Simulation summary

Fe3Co2Pt [P4/mmm] / PBEsol / density of states within about 0.2 eV of the Fermi energy 0.689 states/eV per atom / spin polarization ratio near the Fermi energy -53.85 % / highest spin magnetic moment among all atomic sites 2.802 μB
Hg2AgF3 [P-3m1] / PBEsol / density of states within about 0.2 eV of the Fermi energy 0.273 states/eV per atom
Y2PdInSn4 [P4/mmm], uniaxial strain ε = +3% along [110] / revPBE / density of states within about 0.2 eV of the Fermi energy 0.494 states/eV per atom
SrNb2C2 [P2/m], -3% biaxial strain parallel to (001) / PBEsol / density of states within about 0.2 eV of the Fermi energy 0.667 states/eV per atom / strain energy 16.88 meV atom⁻¹ / mean biaxial stress (tension positive) -5.225 GPa